Computed values

1. AlB<sub>2</sub>(10-11) on top of CuS<sub>2</sub>(100): r2SCAN+rVV10 ideal work of separation 1.83 J m⁻², shortest distance across the interface 1.86 Å, contact potential V<sub>c</sub> -0.796 eV
2. Fm-3m Ag(111) on P2/c MgWO4(010): r2SCAN+rVV10 shortest distance across the interface 2.55 Å, interfacial dipole energy 0.633 eV
3. BeAl<sub>2</sub>O<sub>4</sub>(100) covered by Pt(100): r2SCAN+rVV10 with HSE06 band edges (remark: this method failed a lab check: a barrier's change between two metals on one substrate) n-type barrier height 5.65 eV, p-type barrier height 2.75 eV
4. hexagonal CdSe(11-20) covered by Nb<sub>2</sub>B<sub>3</sub>(010): r2SCAN+rVV10 with HSE06 band edges (remark: this method failed a lab check: a barrier's change between two metals on one substrate) n-type barrier height -0.108 eV, p-type barrier height 1.57 eV